{"formula": "ZnGaF5", "sg": "C2/c", "xc": "HSEsol", "calculated least direct gap [eV]": 6.61, "calculated band gap with spin-orbit coupling [eV]": 6.55, "density [g/cm³]": 4.62, "energy above competing phases [meV/atom]": 51}
{"formula": "2H-chromium disulfide", "sg": "P63/mmc", "xc": "HSE06", "calculated least direct gap [eV]": 1.13}